First-principles data

LaYTl2Te2S2 in P2/m, No. 10 | BEEF-vdW (remark: doubtful: the cell and its end members may not have kept one structure) | energy of mixing from LaYTl2S4 and LaYTl2Te4 in the P2/m structure: 75.04 meV/atom